First-principles data

At the r2SCAN level, orthorhombic Y₃Zn₂Si₃ in Cmcm, no. 63 shows a product of resistivity and electron mean free path along the least favourable axis of 30.4 ×10⁻¹⁶ Ω m².
At the r2SCAN level, tetragonal Ba₂Mg₄Sn₃Ge in P4̄m2, no. 115 shows a product of resistivity and electron mean free path along the least favourable axis of 599 ×10⁻¹⁶ Ω m².
At the r2SCAN level, tetragonal SrPtAs in I4₁md, no. 109 shows a product of resistivity and electron mean free path along the least favourable axis of 29.3 ×10⁻¹⁶ Ω m².
At the r2SCAN level, monoclinic CuAg₂In₂ in C2/c, no. 15 shows a product of resistivity and electron mean free path along the least favourable axis of 20.0 ×10⁻¹⁶ Ω m².
At the r2SCAN level, tetragonal Ba₅Ga₂Sn in I4/mcm, no. 140 shows a product of resistivity and electron mean free path along the least favourable axis of 176 ×10⁻¹⁶ Ω m² and a transport spin polarisation of 39 %.
At the r2SCAN level, tetragonal Rb₃CuF₇ in P4/mbm, no. 127 shows a product of resistivity and electron mean free path along the least favourable axis of 526 ×10⁻¹⁶ Ω m².
At the r2SCAN+rVV10 level, trigonal Ta₂CTeS in P3m1, no. 156 shows a product of resistivity and electron mean free path along the least favourable axis of 410 ×10⁻¹⁶ Ω m².
According to r2SCAN, monoclinic Zr₂Ti₄Co₃C₃ in C2/c, no. 15 has a product of resistivity and electron mean free path along the least favourable axis of 109 ×10⁻¹⁶ Ω m².
According to r2SCAN, Nb2V5W4 in P-1 has a product of resistivity and electron mean free path along the least favourable axis of 9.52 ×10⁻¹⁶ Ω m².
At the r2SCAN level, Mg5Pd2Au in Pbam shows a product of resistivity and electron mean free path along the least favourable axis of 14.8 ×10⁻¹⁶ Ω m².
According to r2SCAN, Sc2MgZn3 in P-3m1 has a product of resistivity and electron mean free path along the least favourable axis of 12.4 ×10⁻¹⁶ Ω m².
According to r2SCAN, Zr3Cu4Zn4 in Immm has a product of resistivity and electron mean free path along the least favourable axis of 34.5 ×10⁻¹⁶ Ω m².
According to r2SCAN, tetragonal LaPtGe in I4₁md, no. 109 has a product of resistivity and electron mean free path along the least favourable axis of 28.9 ×10⁻¹⁶ Ω m².
According to r2SCAN, monoclinic Ba₃Pt₂Sn₄ in C2/m, no. 12 has a product of resistivity and electron mean free path along the least favourable axis of 181 ×10⁻¹⁶ Ω m².
At the r2SCAN level, tetragonal V₄Zn in I4/mmm, no. 139 shows a product of resistivity and electron mean free path along the least favourable axis of 26.2 ×10⁻¹⁶ Ω m².
According to r2SCAN, monoclinic TiTa₂S₄ in C2/m, no. 12 has a product of resistivity and electron mean free path along the least favourable axis of 95.9 ×10⁻¹⁶ Ω m².